DFT results

TiNb2N3 in C2/m by r2SCAN+D3(BJ) => near-Fermi-level density of states (DOS, window half-width ≈ 0.4 eV) 0.419 states/eV per atom
Pt4S4Se3Te in P3m1, no. 156 by PBE => near-Fermi-level density of states (DOS, window half-width ≈ 0.4 eV) 0.544 states/eV per atom